A (100) slab of FeGe<sub>2</sub> (≈9 Å thick, Ge → Sn substitution at the outermost Ge sites) was studied in DFT (r2SCAN), where its net moment equals 0.67 μB per atom.